Computed values

Crystal; Symmetry; System; Theory; Remark; Result
C; Fd-3m; Sc on C's site, charge 0, spin 1/2, about Cs symmetry, nucleus: Sc with 12 C at 1.86 to 2.64 Å, part of the defect, 1.86 Å from the atom with the most spin; DD-PBE0 on HSE06 geometries; "transition-metal guests' couplings missed their lab check; the orbital term is left out, and may be large"; "isotropic ⁴⁵Sc hyperfine coupling constant A_iso -14.1 MHz; anisotropic hyperfine constant b of ⁴⁵Sc (A∥ = a + 2b) 63.7 MHz"
Au-doped Σ11 (332)[1-10] symmetric tilt grain boundary in bcc Mo; -; 1 solute atom per 0.93 nm²; RPBE; the same calculation in r2SCAN missed its lab check; E_seg at the most favorable segregation site, relative to a substitutional site in bulk Mo (negative if bound) -1.25 eV
one extra Ir atom in a BPSG network with three B and two P to every 14 Si; -; net charge +3, Fermi energy at midgap, cell average over ground-state sites; r2SCAN+rVV10 on r2SCAN geometries; "not checked against measurements; the glass is a bond-switching model"; "solution energy referenced to bulk Ir 10.20 eV; solution energy relative to a free Ir atom 2.62 eV"
pristine (-111) facet of monoclinic-phase ZrO2; -; ordered monolayer of the amine C6H7N (R-NH2 → RNH2*, R = phenyl); rev-vdW-DF2; this kind of calculation missed its lab check; packing density with the lower energy per molecule (2.25 vs. 4.51) 2.25 molecules/nm²
wurtzite AlN; -; point defect Sb_N, net magnetization 2 μB (q = +2), 1 μB (q = +1); DD-r2SCAN; the spin is unsure; "charge-state transition level (2+/1+) referenced to the VBM 1.86 eV; charge-state transition level (2+/1+) under the CBM 4.79 eV"
diamond cubic Si; Fd-3m; Au on Si's site next to Ga on Si's site, charge 0, spin 1, about C3v symmetry, nucleus: Si with 3 Si at 2.34 to 2.36 Å and 1 Au at 2.42 Å, 2.42 Å from the atom with the most spin, mean of 3 alike; r2SCAN on HSE06 geometries; the ground state is unsure; net spin within the atom's Voronoi cell 0.238 electrons
ZrSi2; #63; Sc diffusion via vacancies, substitutional on the Zr site, bound to V_Zr, lattice parameters c < a < b, chemical-potential bounds set by elemental phases or spontaneous vacancies, no competing compounds; RPBE on r2SCAN geometries; "the same calculation in r2SCAN missed its lab check; diffusion in real samples may be far faster"; "activation energy of diffusion with equilibrium vacancies, Zr-rich 7.93 eV; activation energy of diffusion with equilibrium vacancies, Si-rich 6.27 eV"
amorphous InGaZnO4; -; "In atom (neighbours O at 2.14, 2.15, 2.16, 2.18, 2.19 and 2.20 Å; nearest metal Zn at 2.95 Å; 3.23 Å from the defect) at an O vacancy with one H 2.7 Å away (charge 0; as H on metal; the missing O was bonded to 1 In, 1 Ga and 1 Zn; the metals nearest to the vacant site are In at 2.0 Å, Zn at 2.1 Å, Zn at 2.3 Å, Zn at 3.1 Å and In at 3.2 Å)"; HSE06 on r2SCAN geometries; "a learned potential made the glass; the structure isn't a minimum in HSE06; it may ionize in a larger cell; this form is never the stable one in HSE06"; "spin-up minus spin-down s-electron count in the atomic PAW sphere 0.004 electrons; p spin population ρ_p inside the atom's PAW sphere 0.000 electrons; d-orbital spin population in the atom's PAW sphere 0.000 electrons"